Computed values

* InGaSSe (P3m1), free-standing 2D crystal, N = 4 layers: PBE+D3(BJ) mh* (harmonic average over directions) 2.233 m0
* FeTeS (P2_1/c), (010)-oriented surface, 11.8 Å thick layer: PBE (remark: doubtful) E_vac − EF 4.8 eV
* Pt2PdAu (Pmm2): PBE a 2.787 Å, b lattice parameter 4.780 Å, c-axis length 4.843 Å, theoretical density 17.85 g/cm^3, average nearest-neighbour interatomic distance 2.776 Å, average distance between Pt and its 12 nearest neighbours 2.837 Å
* SnGeSb2Te3Se2 (Cm): MACE-MPA-0 (machine-learned potential) V/N 32 Å3/atom
* alumotantite (AlTaO4), (010)-oriented surface, 16.9 Å thick layer: PBEsol average nearest-neighbour interatomic distance 1.856 Å, slab thickness d between the centres of the outermost atoms 15.73 Å, minimum distance between any two atoms 1.771 Å
* Y7InO12 (Pm): SevenNet-0 (machine-learned potential) (remark: doubtful: the cell and its end members may not have kept one structure) ΔE_mix vs. P21/m Y2O3 and P21/m In2O3 7.131 meV atom⁻¹
* Ti5ZrN6 (P-3m1), B substituting for N (site 3 of 3), 16.7% B: rSCAN mean density of states in a window of roughly ±0.4 eV centred on EF 0.403 states/eV per atom
* SnPb2Mg3Se6 (C2/m): PBEsol mh* (harmonic average over directions) 0.229 m0